Ni8CuAu3 (P-6m2) by r2SCAN meta-GGA (remark: doubtful) -> magnetic moment per atom 0.40 μB/atom
FeNi2Co9N3 (P-3m1) by DFT (PBEsol) -> magnetic moment per atom 1.14 μB/atom